At the r2SCAN meta-GGA level, the Ti-Pt-Zn compound Ti2Pt9Zn (P4/mmm) shows a (ρλ)_max (worst transport axis) of 17.0 ×10⁻¹⁶ Ω m².
At the r2SCAN meta-GGA level, Ca3PdSi3 (Cmcm) shows a (ρλ)_max (worst transport axis) of 106 ×10⁻¹⁶ Ω m².
At the r2SCAN meta-GGA level, the Sr-Cu-Ga compound Sr3Cu6Ga5 (Immm) shows a (ρλ)_max (worst transport axis) of 22.1 ×10⁻¹⁶ Ω m².
According to r2SCAN meta-GGA, AgZnAl4 (C2/m) has a (ρλ)_max (worst transport axis) of 8.60 ×10⁻¹⁶ Ω m².
According to r2SCAN meta-GGA, the La-Au-Zn-Al compound La2Au4Zn3Al (P-4m2) has a (ρλ)_max (worst transport axis) of 27.4 ×10⁻¹⁶ Ω m².
According to r2SCAN meta-GGA, the Sr-Ag-Zn compound SrAg8Zn4 (I4/mmm) has a (ρλ)_max (worst transport axis) of 12.6 ×10⁻¹⁶ Ω m².
According to r2SCAN meta-GGA, the Zr-Pd-Cu-Al compound ZrPdCuAl (P-3m1) has a (ρλ)_max (worst transport axis) of 37.7 ×10⁻¹⁶ Ω m².
According to r2SCAN meta-GGA, C3OS4Y8 (R-3m) has a (ρλ)_max (worst transport axis) of 24.9 ×10⁻¹⁶ Ω m².
According to r2SCAN meta-GGA, the Ti-Ir-Zn compound TiIrZn (Cmcm) has a (ρλ)_max (worst transport axis) of 28.2 ×10⁻¹⁶ Ω m².
According to r2SCAN meta-GGA, the Y-Ni-Zn compound Y2Ni2Zn (C2/c) has a (ρλ)_max (worst transport axis) of 27.8 ×10⁻¹⁶ Ω m².
According to r2SCAN meta-GGA, AuS2Sc6Se3 (C2/m) has a (ρλ)_max (worst transport axis) of 35.4 ×10⁻¹⁶ Ω m².
According to r2SCAN meta-GGA, the Mo-Co-Zn compound MoCoZn2 (P4mm) has a (ρλ)_max (worst transport axis) of 28.6 ×10⁻¹⁶ Ω m².
According to r2SCAN meta-GGA, the Ba-Sr-Zn compound Ba3SrZn2 (P4/mmm) has a (ρλ)_max (worst transport axis) of 51.0 ×10⁻¹⁶ Ω m² and a transport spin polarization Pt of 6 %.
According to r2SCAN meta-GGA, the Sc-Mg-Zr compound ScMgZr6 (Amm2) has a (ρλ)_max (worst transport axis) of 30.4 ×10⁻¹⁶ Ω m².
At the r2SCAN meta-GGA level, the Ca-Y-Au compound Ca2Y2Au3 (R-3m) shows a (ρλ)_max (worst transport axis) of 23.2 ×10⁻¹⁶ Ω m².
At the r2SCAN meta-GGA level, CaMgPd2In4 (Amm2) shows a (ρλ)_max (worst transport axis) of 21.4 ×10⁻¹⁶ Ω m².
At the r2SCAN meta-GGA level, the yttrium silver nitride Y6Ag2N (P2_1/c) shows a (ρλ)_max (worst transport axis) of 56.6 ×10⁻¹⁶ Ω m².
At the r2SCAN meta-GGA level, Cr3CAs (Cmcm) shows a (ρλ)_max (worst transport axis) of 68.7 ×10⁻¹⁶ Ω m² and a transport spin polarization Pt of 93 %.
According to r2SCAN meta-GGA, the scandium tin sulfide Sc7SnS5 (Cmcm) has a (ρλ)_max (worst transport axis) of 28.8 ×10⁻¹⁶ Ω m².
According to r2SCAN meta-GGA, the Au-Zn-Sn compound Au4Zn4Sn (I4/m) has a (ρλ)_max (worst transport axis) of 11.0 ×10⁻¹⁶ Ω m².
According to r2SCAN meta-GGA, AsGaOV (P4/nmm) has a (ρλ)_max (worst transport axis) of 286 ×10⁻¹⁶ Ω m².
At the r2SCAN meta-GGA level, the Y-Zr-Ir compound Y3ZrIr8 (R3m) shows a (ρλ)_max (worst transport axis) of 21.8 ×10⁻¹⁶ Ω m².
At the r2SCAN meta-GGA level, the La-Cu-Zn compound La2Cu7Zn3 (P2/m) shows a (ρλ)_max (worst transport axis) of 16.8 ×10⁻¹⁶ Ω m².
According to r2SCAN meta-GGA, the Fe-Co-Pd-Pt compound FeCoPdPt (I-4m2) has a (ρλ)_max (worst transport axis) of 11.8 ×10⁻¹⁶ Ω m² and a transport spin polarization Pt of 57 %.
According to r2SCAN meta-GGA, the strontium nickel iridium phosphide SrNiIrP2 (I-4m2) has a (ρλ)_max (worst transport axis) of 23.1 ×10⁻¹⁶ Ω m².
According to r2SCAN meta-GGA, Y2Sc3S6 (C2/m) has a (ρλ)_max (worst transport axis) of 19.9 ×10⁻¹⁶ Ω m².
According to r2SCAN meta-GGA, hexagonal InSc3 has a (ρλ)_max (worst transport axis) of 25.4 ×10⁻¹⁶ Ω m² and a transport spin polarization Pt of 39 %.
According to r2SCAN meta-GGA, the Tb-Co-In compound TbCo2In (Pmma) has a (ρλ)_max (worst transport axis) of 62.3 ×10⁻¹⁶ Ω m².
According to r2SCAN meta-GGA, the Co-Pt-Zn compound CoPt2Zn (Cmmm) has a (ρλ)_max (worst transport axis) of 22.7 ×10⁻¹⁶ Ω m².
According to r2SCAN meta-GGA, the Fe-Rh-Al compound FeRh5Al4 (P4/mmm) has a (ρλ)_max (worst transport axis) of 33.4 ×10⁻¹⁶ Ω m² and a transport spin polarization Pt of 42 %.
According to r2SCAN meta-GGA, the Nb-Zn compound Nb6Zn7 (R-3m) has a (ρλ)_max (worst transport axis) of 37.9 ×10⁻¹⁶ Ω m².
According to r²SCAN+U+rVV10, the rubidium lithium manganese iodide RbLiMn2I8 (P-3) has a (ρλ)_max (worst transport axis) of 66.9 ×10⁻¹⁶ Ω m² and a transport spin polarization Pt of 100 %.